1. wurtzite gallium mononitride, lithium–scandium defect pair (LiGa–ScGa), charge state 0, S = 1, approximately Cs symmetry: r²SCAN on HSE06 geometries total net spin on gallium atoms -0.05 electrons, total net spin on lithium atoms 0.05 electrons, total net spin on nitrogen atoms 1.99 electrons, total net spin on scandium atoms 0.01 electrons